Computed values

Q: What does ωB97M-V/SMD//B3LYP-D4 give for breaking of the Si–O bond in the SiO2 model compound Si(OSiH3)(OH)2-OH by HF combined with HCl under aqueous conditions (associative route in 1 M pre-associated etchant with 3 extra explicit solvent waters) (remark: this method missed its lab check)?
A: The gas-phase electronic part of the Gibbs energy barrier at 25 °C is -50.2 kJ/mol, the continuum solvation part of the Gibbs energy barrier at 25 °C is 38.6 kJ/mol, the zero-point part of the Gibbs energy barrier at 25 °C is 10.5 kJ/mol, the thermal enthalpy part of the Gibbs energy barrier at 25 °C is -2.1 kJ/mol and the entropic (-TΔS) part of the Gibbs energy barrier at 25 °C is 59.3 kJ/mol.

Q: What does r2SCAN + Landauer transport give for the [1-10]-axis Σ11 (113) symmetric tilt CSL boundary with manganese solute atoms in body-centred cubic molybdenum (Mo-site substitution, solute areal density 3.04 nm⁻²) (remark: this method missed its lab check on pure metals' clean boundaries; the functionals differ widely on the added resistance; what a magnetic solute adds depends strongly on the functional; the functionals differ on the solute's moment; may not be converged)?
A: The specific resistance added to the clean boundary's is 0.116 fΩ m², the specific resistance is 0.973 fΩ m², the mean electron reflection probability is 54.3 % and the Landauer conductance per area is 0.5579 ×10¹⁵ S/m².

Q: What does harmonic transition-state theory on optB88-vdW//rev-vdW-DF2 give for the reaction W(C2H5)Cl5* + H* → WCl5* + C2H6* on the W(110) surface (remark: the same calculation in rev-vdW-DF2 missed its lab check on barriers; only an estimate, as no saddle converged)?
A: The log10 of the forward rate constant in s⁻¹ (200 °C, per site at unit coverages) is 10.1, the log10 of the forward rate constant in s⁻¹ (300 °C, per site at unit coverages) is 10.4, the log10 of the forward rate constant in s⁻¹ (400 °C, per site at unit coverages) is 10.6 and the log10 of the backward rate constant in s⁻¹ (300 °C, per site at unit coverages) is -13.9.

Q: What does HSE06 hybrid DFT give for interstitial O near the interface of amorphous Al2O3 on amorphous InGaZnO4 (4.4 Å into the amorphous InGaZnO4 from interface 1, bonded to 2 O at charge +2, bonded to 2 Ga + 1 Zn at charge -2) (remark: one site in one model; a metastable level; the glass itself may hold the carrier; the defect moves or rebonds away from this site; not converged with the cell's size; this method missed its lab check)?
A: The transition level above valence band of amorphous InGaZnO4 (0/-1) is 1.93 eV, the transition level below conduction band of amorphous InGaZnO4 (0/-1) is 0.69 eV, the transition level above valence band of amorphous Al2O3 (0/-1) is 1.52 eV and the transition level below conduction band of amorphous Al2O3 (0/-1) is 3.92 eV.

Q: What does RPBE//rev-vdW-DF2 give for the reaction Rh(EtCp)(cod)* → Rh(cyclo[CH2CH2CHCHCH2CHCHCH])(EtCp)* + H* on Rh(211) precovered with 7.9 NH per nm² (1.78 nm² cell, cod: 1,5-cyclooctadiene) (remark: the reactant is unbound in this method, so this means little)?
A: The activation barrier from the adsorbed reactant is 1.45 eV.

Q: What does r2SCAN meta-GGA give for As on N's site next to interstitial Ga in wurtzite GaN [P63mc] (in its lowest form at each charge) (remark: not checked against measurements)?
A: The lowest principal value of the elastic dipole (positive if it expands the crystal) (charge +1, Fermi level at the valence band top) is 39.3 eV, the middle principal value of the elastic dipole (positive if it expands the crystal) (charge +1, Fermi level at the valence band top) is 42.2 eV and the highest principal value of the elastic dipole (positive if it expands the crystal) (charge +1, Fermi level at the valence band top) is 58.4 eV.

Q: What does ωB97M-V/SMD//B3LYP-D4 give for the oxidation of the Si–Ge bond in Si(GeH3)2(OH)-GeH3 (a cluster model of SiGe) by aqueous H2O2 in the presence of HF (stepwise oxidation by 1 molar preassociated etchant with 3 added explicit waters) (remark: this method missed its lab check; a structure keeps a stray imaginary mode)?
A: The Gibbs energy of the second transition state relative to the separated reactants (Ge-O forms, Si-Ge breaks, O-O breaks and 4 H transfers, 25 °C) is 93.1 kJ/mol.

Q: What does r2SCAN+rVV10 with HSE06 band edges give for a Ga atom occupying a Sb lattice site (GaSb) in stibnite Sb2S3 [Pnma, orthorhombic] (Wyckoff position 4c, coordinated by 5 S at an average distance of 2.70 Å) (remark: a charge may not be stable; a lower state may be missing)?
A: The transition level above valence band (0/-2) is 1.53 eV and the transition level below conduction band (0/-2) is 0.30 eV.